DFT results

Within PBE+D3(BJ), a free-standing 2D crystal of WSTe (bilayer, 180° twist, S on top of W) (remark: doubtful) is found to have an ionisation energy of 3.14 eV. A free-standing 2D crystal of PtS<sub>2</sub> (platinum disulfide) (2L, θ = 180°, S aligned over a deeper S atom) was studied in r2SCAN (remark: doubtful), where its ionisation energy equals 5.93 eV. A free-standing 2D crystal of WSeTe (two monolayers stacked with a 180° twist, tellurium over hollow sites) was studied in HSE06@PBE (remark: doubtful), where its ionisation energy equals 5.45 eV. Within PBE+D3(BJ), a sheet of PtO2 is found to have an ionisation energy of 7.00 eV. A sheet of InTe (two layers, turned 180°, Te over a hollow) was studied in HSE06, where its ionisation energy equals 5.28 eV. A free-standing 2D crystal of PbI<sub>2</sub> (lead iodide) (parallel-stacked bilayer with I directly above non-interfacial I) was studied in r2SCAN+D3(BJ), where its ionisation energy equals 6.52 eV. Within PBE+D3, a free-standing 2D crystal of ordered In<sub>0.5</sub>Ga<sub>0.5</sub>Te (two monolayers stacked with a 180° twist, tellurium over hollow sites) (remark: doubtful) is found to have an ionisation energy of 5.00 eV. Within PBE+D3(BJ), a free-standing 2D crystal of CdCl<sub>2</sub> (cadmium chloride) (parallel bilayer, Cl-on-Cd stacking) is found to have an ionisation energy of 7.96 eV.